Q: What does r2SCAN+rVV10 give for Ca3Au2Sb2 (space group C2/m, no. 12)?
A: The colour CIELAB (L*) is 70, the colour CIELAB (a*) is -2, the colour CIELAB (b*) is -9 and the colour CIELAB (C*) is 9.

Q: What does r²SCAN give for Zn2Ga3Al4 (space group C2/m, no. 12)?
A: The field gradient Vzz (Zn) is -0.71 ×10²¹ V/m², the field gradient's asymmetry (Zn) is 0.80, the quadrupole coupling size (Zn) is 2.10 MHz and the highest NQR line (Zn) is 0.575 MHz.

Task: estimate the r2SCAN+rVV10 result for K4Ce3ZrS8 (space group R-3m, no. 166).
Answer: volume 26.6 Å³/atom

Q: What does r²SCAN give for YHf2NiCu2Al3 (space group Amm2, no. 38) (remark: metallic, and in good metals electrons carry most of the heat)?
A: The bulk over shear modulus is 1.93, the longitudinal sound speed is 5.17 km/s, the transverse sound speed is 2.86 km/s, the mean sound speed is 3.19 km/s, the Debye temperature is 371 K and the minimum lattice thermal conductivity is 0.93 W/(m K).

Q: What does r2SCAN+rVV10 give for TiS2I2 (space group C2/m)?
A: The nearest neighbours (S–S) is 2.03 Å, the nearest neighbours (Ti–S) is 2.45 Å and the nearest neighbours (Ti–I) is 2.83 Å.

Q: What does r²SCAN give for EuPd(IO3)4 (space group P1, no. 1)?
A: The mean Bader charge (Eu) is 1.90 e, the mean Bader charge (Pd) is 0.92 e, the mean Bader charge (I) is 2.66 e and the mean Bader charge (O) is -1.12 e.

Task: estimate the r2SCAN+rVV10 shifted to the HSE06 gap result for PbAc2I2 (space group R-3m, no. 166).
Answer: refractive index at long wavelengths 3.23, electronic permittivity 10.5, refractive index at 589 nm 3.28, birefringence at long wavelengths 0.662, birefringence at 589 nm 0.889 and onset of direct absorption at 1 per μm 0.87 eV

Task: estimate the r2SCAN+rVV10 shifted to the HSE06 gap result for Na3PrY2Te6 (space group C2/m, no. 12).
Answer: refractive index at 589 nm (perpendicular to the ab plane) 2.75, refractive index at 589 nm (along b) 3.05 and refractive index at 589 nm (along a) 3.05

Q: What does r2SCAN + spin-orbit coupling give for Cs3HBr2 (space group P-3m1, no. 164)?
A: The valence spin splitting is 0.00 meV, the valence spin splitting coefficient α is 0.00 eV Å, the conduction spin splitting is 0.00 meV and the conduction spin splitting coefficient α is 0.00 eV Å.

Q: What does r²SCAN give for Na3Mn2InS6 (space group P-1, no. 2)?
A: The nearest neighbours (Mn–S) is 2.38 Å, the nearest neighbours (In–S) is 2.56 Å and the nearest neighbours (Na–S) is 2.76 Å.

Task: estimate the r2SCAN shifted to the HSE06 gap result for PmOCl (space group P4/nmm, no. 129).
Answer: refractive index at 589 nm (across c) 2.03 and refractive index at 589 nm (along c) 1.99

Q: What does r2SCAN + spin-orbit coupling give for AgAsSe2 (space group R-3)?
A: The valence spin splitting is 0.00 meV, the valence spin splitting coefficient α is 0.00 eV Å, the conduction spin splitting is 0.00 meV and the conduction spin splitting coefficient α is 0.00 eV Å.